{"compound": "PbTe", "space_group": "P63/mmc", "method": "MACE-MPA-0 (machine-learned potential)", "lowest ω_opt(Γ) (< 0 if imaginary) [cm-1]": 21.95}
{"compound": "CsBaH3", "space_group": "Pm-3m", "method": "SevenNet-0 (machine-learned potential)", "lowest ω_opt(Γ) (< 0 if imaginary) [cm-1]": -201.3}
{"compound": "SnNiPd2", "space_group": "P4/mmm", "method": "GGA-PBEsol", "lowest ω_opt(Γ) (< 0 if imaginary) [cm-1]": 114.8}
{"compound": "SnIn4Mg4", "space_group": "Cm", "method": "PET-OMAD-S (machine-learned potential)", "lowest ω_opt(Γ) (< 0 if imaginary) [cm-1]": 35.07}
{"compound": "HgCd2S2Te", "space_group": "Cm", "method": "Stillinger-Weber (force field)", "lowest ω_opt(Γ) (< 0 if imaginary) [cm-1]": 69.96}
{"compound": "FeNb8", "space_group": "Fmmm", "method": "MACE-MPA-0 (machine-learned potential)", "lowest ω_opt(Γ) (< 0 if imaginary) [cm-1]": 119.3}
{"compound": "RhHf3", "space_group": "Pm-3n", "method": "BLYP", "lowest ω_opt(Γ) (< 0 if imaginary) [cm-1]": 39.65}
{"compound": "TiVInC", "space_group": "P63mc", "method": "HSE", "lowest ω_opt(Γ) (< 0 if imaginary) [cm-1]": 67.88}